First-principles data

HfO2:Mg (Pca2₁, 3.12% cation-site substitution, 1.56% of O sites vacant for charge balance) (clamped to the polar phase's (111) plane at -2% biaxial strain, in its own lowest orientation, one quasi-random Hf31MgO63 cell) was studied in DFT (PBEsol) (remark: not checked against measurements), where its shortest lattice parameter of the pseudocubic cell equals 4.988 angstrom, its intermediate pseudo-cubic cell parameter equals 5.021 angstrom and its pseudocubic long-axis length equals 5.177 angstrom. Al+P co-substituted Hf0.5Zr0.5O2 with the tetragonal P42/nmc structure (cation-site fractions: 9.38% Al, 9.38% P) (stress-free, one quasi-random Hf13Zr13Al3P3O64 cell) was studied in HSE06 hybrid DFT (remark: not checked against measurements; the tetragonal cell is distorted, and is tetragonal only on average), where its shortest lattice parameter of the pseudocubic cell equals 4.967 angstrom, its intermediate pseudo-cubic cell parameter equals 5.100 angstrom and its pseudocubic long-axis length equals 5.179 angstrom. Hf0.5Zr0.5O2:Gd (Pca2₁, 6.25% cation-site substitution, 1.56% of O sites vacant for charge balance) (clamped to the polar phase's (111) plane at -1% biaxial strain, in its own lowest orientation, one quasi-random Hf15Zr15Gd2O63 cell) was studied in r2SCAN meta-GGA (remark: not checked against measurements), where its shortest lattice parameter of the pseudocubic cell equals 5.056 angstrom, its intermediate pseudo-cubic cell parameter equals 5.102 angstrom and its pseudocubic long-axis length equals 5.255 angstrom. La+V co-substituted ZrO2 with the tetragonal P42/nmc structure (cation-site fractions: 6.25% La, 6.25% V) (stress-free, one quasi-random Zr28La2V2O64 cell) was studied in r2SCAN meta-GGA (remark: not checked against measurements; the tetragonal cell is distorted, and is tetragonal only on average), where its shortest lattice parameter of the pseudocubic cell equals 5.124 angstrom, its intermediate pseudo-cubic cell parameter equals 5.155 angstrom and its pseudocubic long-axis length equals 5.246 angstrom. Within r²SCAN+rVV10, P42/nmc Hf0.5Zr0.5O2 containing 6.25 cation% Ge and non-compensating O vacancies on 3.12% of the O sublattice (stress-free, one quasi-random Hf15Zr15Ge2O62 cell) (remark: not checked against measurements) is found to have a shortest lattice parameter of the pseudocubic cell of 5.067 angstrom, an intermediate pseudo-cubic cell parameter of 5.068 angstrom and a pseudocubic long-axis length of 5.179 angstrom. antipolar Pbca-ZrO2 with 6.25% of the host cations replaced by silicon (clamped to the polar phase's (111) plane at +2% biaxial strain, in its own lowest orientation, one quasi-random Zr30Si2O64 cell) was studied in DFT (PBEsol) (remark: not checked against measurements), where its shortest lattice parameter of the pseudocubic cell equals 5.074 angstrom, its intermediate pseudo-cubic cell parameter equals 5.100 angstrom and its pseudocubic long-axis length equals 5.262 angstrom. Within r²SCAN+rVV10, polar orthorhombic (Pca21) ZrO2 with Gd on 6.25% of the cation sites and compensating vacancies on 1.56% of the O sites (clamped to the polar phase's (001) plane at -2% biaxial strain, in its own lowest orientation, one quasi-random Zr30Gd2O63 cell) (remark: not checked against measurements) is found to have a shortest lattice parameter of the pseudocubic cell of 4.986 angstrom, an intermediate pseudo-cubic cell parameter of 5.171 angstrom and a pseudocubic long-axis length of 5.307 angstrom. tetragonal (P42/nmc) ZrO2 with N on 3.12% of the anion sites and H on 3.12% of the anion sites (stress-free, Zr32O60N2H2 cell) was studied in r²SCAN+rVV10 (remark: not checked against measurements), where its shortest lattice parameter of the pseudocubic cell equals 5.078 angstrom, its intermediate pseudo-cubic cell parameter equals 5.085 angstrom and its pseudocubic long-axis length equals 5.183 angstrom. monoclinic HfO2, space group P21/c, doped with aluminum (6.25% of cation sites) and containing 1.56% compensating oxygen vacancies (clamped to the polar phase's (111) plane at 0% biaxial strain, in its own lowest orientation, one quasi-random Hf30Al2O63 cell) was studied in r²SCAN+rVV10 (remark: not checked against measurements; the monoclinic phase is strongly distorted), where its shortest lattice parameter of the pseudocubic cell equals 5.025 angstrom, its intermediate pseudo-cubic cell parameter equals 5.142 angstrom and its pseudocubic long-axis length equals 5.374 angstrom. Within DFT (PBEsol), tetragonal (P42/nmc) ZrO2 with Y on 6.25% of the cation sites and compensating vacancies on 1.56% of the O sites (clamped to the polar phase's (111) plane at -1% biaxial strain, in its own lowest orientation, one quasi-random Zr30Y2O63 cell) (remark: not checked against measurements) is found to have a shortest lattice parameter of the pseudocubic cell of 5.068 angstrom, an intermediate pseudo-cubic cell parameter of 5.079 angstrom and a pseudocubic long-axis length of 5.166 angstrom. Within DFT (PBEsol), charge-compensated Fe-doped tetragonal Hf0.5Zr0.5O2 (P42/nmc) with Fe on 18.8% of cation sites and vacancies on 4.69% of O sites (stress-free, one quasi-random Hf13Zr13Fe6O61 cell) (remark: not checked against measurements; the tetragonal cell is distorted, and is tetragonal only on average) is found to have a shortest lattice parameter of the pseudocubic cell of 5.050 angstrom, an intermediate pseudo-cubic cell parameter of 5.075 angstrom and a pseudocubic long-axis length of 5.130 angstrom. Mg-doped antipolar orthorhombic Pbca ZrO2 with 3.12% Mg on the cation sites and 1.56% charge-compensating O vacancies on the O sites (clamped to the polar phase's (001) plane at -1% biaxial strain, in its own lowest orientation, one quasi-random Zr31MgO63 cell) was studied in DFT (PBEsol) (remark: not checked against measurements), where its shortest lattice parameter of the pseudocubic cell equals 4.998 angstrom, its intermediate pseudo-cubic cell parameter equals 5.107 angstrom and its pseudocubic long-axis length equals 5.195 angstrom.